Computed values

We ran GGA-PBEsol on Al2 As3 Ga2 P1 [Cm] and found that its theoretical E$_{gap}$ is 0.99 eV.

We ran TPSS on SnGe4S5 [Cm] (remark: doubtful: it includes the strain energy of another functional's geometry) and found that its ΔH$_{f}$ is -0.28 eV per atom.

We ran SCAN on Ge1 Si1 W1 [I4mm] ((001) in-plane biaxial strain of -1.5%) and found that its electronic density of states near the Fermi level (within about 0.2 eV) is 0.119 states/eV per atom.

When Ag3 Au1 [Cmmm] (-1.5% uniaxial strain parallel to [001]) is calculated with GGA-PBE, the electronic density of states near the Fermi level (within about 0.2 eV) is 0.261 states/eV per atom, the energy relative to the unstrained structure is 1.627 meV/atom and the uniaxial stress (tension positive) is -1.863 GPa.

We ran WC on Co1 Si2 Zr1 [Pmn2$_{1}$] (remark: doubtful: it includes the strain energy of another functional's geometry) and found that its ΔH$_{f}$ is -0.72 eV per atom.

When CSi3O8 [C2/m] is calculated with r2SCAN meta-GGA, the electron effective mass m* is 0.75 m0.

When zirconium diselenide (ZrSe$_{2}$) [I4$_{1}$/amd] is calculated with MACE-MPA-0 (machine-learned potential), the atomic volume is 27.6 Å³/atom.

We ran GGA-PBE on N2 Ta1 V1 [Cm] (remark: doubtful: it includes the strain energy of another functional's geometry) and found that its ΔH$_{f}$ is -0.78 eV per atom.